Sn4SbAs5 (I4/mmm) by r2SCAN → reflectance (450 nm) 79 %, reflectance (550 nm) 79 %, reflectance (633 nm) 77 %, reflectance (650 nm) 76 %
PdAu2Sb4 (C2/m) by r2SCAN → interband ε2 (0.5 eV) 92, interband ε2 (0.75 eV) 59, interband ε2 (1 eV) 51, interband ε2 (1.25 eV) 50, interband ε2 (1.5 eV) 40, interband ε2 (2 eV) 25